pentatitanium trisilicide (P63/mcm), solute Hf atoms, chemical potentials bounded by the elemental phases or spontaneous vacancy formation, competing compounds not considered by r2SCAN (remark: this method missed its lab check; this route is in doubt) → equilibrium activation energy of diffusion by Ti vacancies, from its most stable site (Ti-rich) 5.77 eV, equilibrium activation energy of diffusion by Ti vacancies, from its most stable site (Si-rich) 4.47 eV